Calculations on monoclinic Na$_{2}$PdS$_{2}$ (C2/m) with r2SCAN+rVV10 yield a density of 3.57 g/cm3 and a cohesive energy of 3.55 eV/atom. Calculations on Pt2InBi (P-6m2) with r2SCAN yield a heat of formation of -0.46 eV/atom. Calculations on hexagonal LuPdAs (P6$_{3}$/mmc) with a learned potential, quasi-harmonic to first order, on a structure that the potential relaxed and DFT didn't yield an α$_{c}$ (300 K, MLIP) of 14.9 10⁻⁶/K. Calculations on gamma-tellurium dioxide (P2$_{1}$2$_{1}$2$_{1}$) with r2SCAN, of the electrons alone, at long wavelengths yield a refractive index (RI) of 2.140 and a birefringence magnitude of 0.113. As measured, TeO2 (paratellurite, P41212) has a refractive index of 2.41 (single crystal). As measured, TeO2 (tellurite, Pbca) has a size of the birefringence of 0.35 (single crystal, at 671 nm). With r2SCAN, we obtain for rhombohedral Lu$_{2}$ON (R-3m) a density of 12.19 g/cm3, a formation energy with respect to competing phases of 79 meV/atom, a cohesive energy of 6.65 eV/atom and a N(E$_{F}$) of 0.22 per eV per atom. Calculations on trigonal YTh$_{5}$C$_{4}$ (P-3m1) (no spin) with r2SCAN yield an average volume per atom of 23.0 Å³ per atom. Calculations on hexagonal ZrNbAlC (P-6m2) with PBEsol yield an electron-phonon resistivity at 300 K along the direction of highest conductivity of 32.28 μΩ·cm, a resistivity anisotropy ρ$_{max}$/ρ$_{min}$ of 1.68, a phonon-limited electrical resistivity at 77 K from the Ziman formula of 4.28 μΩ·cm, a phonon-limited temperature coefficient of resistivity α (300 K) of 0.40 % per K, a τ$_{Drude}$(300 K) of 13.2 fs and a ħω_p (PBEsol) of 3.16 eV. Calculations on Ca7Tl3N2 (Cmmm) with r2SCAN yield a r2SCAN plasma frequency of 3.30 eV, a r2SCAN resistivity of a square wire of width 8 nm at 300 K of 24.5 μΩ·cm, a r2SCAN electron-phonon resistivity at 77 K in the Ziman approximation of 7.52 μΩ·cm, a phonon-limited temperature coefficient of resistivity α (300 K) of 0.35 % per K, a Drude relaxation time at 300 K (r2SCAN) of 12.3 fs and a resistivity ratio of the least conductive to the most conductive direction at the r2SCAN level of 4.7. Calculations on tetragonal Sc$_{2}$AlSi$_{2}$ (P4/mbm) with r2SCAN yield a solar absorptance of a flat surface of 47 %, a plasmonic quality factor −ε$_{1}$/ε$_{2}$ at 350 nm of 0.06, a R(350 nm) of 50 %, a visible light transmittance of a film 10 nm thick of 18 %, a ΔR between polarizations at 350 nm of 0 points and a plasma frequency anisotropy ω$_{p}$,mid/ω$_{p}$,max along the principal axes of 0.97. Calculations on orthorhombic ordered RbAgSe$_{0.5}$S$_{0.5}$ (Amm2) with r2SCAN+rVV10 yield a pressure coefficient of the mean refractive index of 39.41 10⁻³ per GPa, a maximum acousto-optic figure of merit M$_{2}$ for longitudinal waves of 53.57 10⁻¹⁵ s³/kg and a highest value of the Brillouin figure n⁷p²/(ρv) of 694.6 10⁻⁹ m² s/kg. With r2SCAN, we obtain for rhombohedral SrIn$_{2}$P$_{2}$ (R-3m) an electron density-of-states effective mass of 0.105 m_0, an effective electron mass m$_{n}$* in the direction of lowest mass of 0.087 m_0, an effective electron mass m$_{n}$* in the direction of largest mass of 0.129 m_0, a vertical energy gap from the conduction band edge to the next band up of 1.03 eV, a DOS effective mass m$_{d}$* for holes of 0.285 m_0 and a smallest principal effective mass of holes of 0.076 m_0. Calculations on Cs2PbGeBr6 (P21/m) with r2SCAN yield a net magnetic moment μ of 0.00 μ_B/atom. With PBEsol, we obtain for triclinic NaReN$_{3}$ (P1) a density of 6.08 g/cm3. Calculations on Cu3S8 (R-3) with PBEsol yield a heat of formation of -0.08 eV/atom. With r2SCAN, of the electrons alone, at long wavelengths, we obtain for Cs3AgCl2 (P4/mmm) a refractive index (RI) of 2.027 and a birefringence magnitude of 0.288. Calculations on trigonal Pb$_{2}$GeTeSe$_{2}$ (P3m1) with r2SCAN+rVV10 (remark: without LO-TO splitting) yield a top zone-centre optical mode of 166 1/cm. With r2SCAN+rVV10, we obtain for tetragonal NaTlBr$_{4}$ (I-42m) a lowest optical phonon frequency of 33 1/cm, an ω$_{max}$(Γ) with LO–TO splitting of 213 1/cm and a vibrational frequency of sodium moving in phase with its own copies of 109 1/cm. With r2SCAN, we obtain for hexagonal CsYS$_{2}$ (P6$_{3}$/mmc) a heat of formation of -2.15 eV/atom. Calculations on trigonal PbAs$_{2}$O$_{6}$ (P-31m) with r2SCAN yield a net magnetic moment μ of 0.00 μ_B/atom. With r2SCAN, we obtain for orthorhombic ordered Mg$_{0.75}$Zn$_{0.25}$O (Cmmm) an electron density-of-states effective mass of 0.33 m_0, an effective electron mass m$_{n}$* in the direction of lowest mass of 0.33 m_0, an effective electron mass m$_{n}$* in the direction of largest mass of 0.34 m_0, a vertical energy gap from the conduction band edge to the next band up of 3.68 eV, a DOS effective mass m$_{d}$* for holes of 18.11 m_0 and a smallest principal effective mass of holes of 2.31 m_0. With the Bethe-Salpeter equation (on r2SCAN's bands), we obtain for tetragonal InBF$_{4}$ (indium(I) tetrafluoroborate) (I4$_{1}$/amd) a S$_{1}$ exciton binding energy (BSE) of 1.385 eV, an E(first bright exciton) − E(S$_{1}$) of 0.000 meV, a total oscillator strength of the lowest bright exciton of 6.17 per nm³, a lowest bright exciton oscillator strength for optimally polarised light of 18.5 per nm³ and a singlet–triplet energy gap ΔE$_{ST}$ of 1582.0 meV. With r2SCAN, we obtain for orthorhombic LaBiMoO$_{6}$ (Pcca) an average volume per atom of 14.6 Å³ per atom. Calculations on trigonal NaIn$_{3}$O$_{2}$F$_{6}$ (P-3m1) with r2SCAN yield a compression modulus of 46 GPa. With r2SCAN, we obtain for tetragonal TlAgSe (P4/nmm) an electronic contribution to the dielectric constant of 12.73. With r2SCAN, we obtain for Zn5SbTe3Br (P1) a calculated bandgap energy of 1.58 eV. With G0W0 from r2SCAN (with r2SCAN's spin-orbit coupling added), we obtain for tetragonal TlSeH (P4/nmm) a calculated lowest direct energy gap at the G0W0 level including spin–orbit interaction of 2.03 eV and a calculated G₀W₀+SOC gap difference E$_{g}$(direct) − E$_{g}$(fundamental) of 0.28 eV. With r2SCAN, we obtain for rhombohedral MgHg$_{2}$TeO$_{6}$ (R-3) a net magnetic moment μ of 0.00 μ_B/atom. Calculations on tetragonal Ba$_{2}$H$_{2}$ICl (P4mm) with HSE06 with spin-orbit coupling yield an E$_{g}$^dir − E$_{g}$ (HSE06+SOC) of 0.01 eV, an overall uniaxial spin fraction at the valence band maximum in HSE06 of 50 % and a valence-band-edge valley splitting calculated with HSE06 of 0.000 meV. With PBEsol with the coupling to phonons, we obtain for L12 Mg$_{3}$In (Pm-3m) an electronic specific heat coefficient γ of 5.28 mJ/(mol K²). Calculations on tetragonal TiCuH (P4/mmm) with r2SCAN yield a calculated bandgap energy of 0.00 eV. Calculations on rhombohedral ScCl$_{3}$ (scandium(III) chloride) (R-3) with r2SCAN yield a heat of formation of -2.44 eV/atom. As measured, it has a formation enthalpy of -925.1 kJ/mol (298 K). Calculations on SrBi2O3(TeO3) (Cmc21) with r2SCAN yield a calculated bandgap energy of 3.09 eV.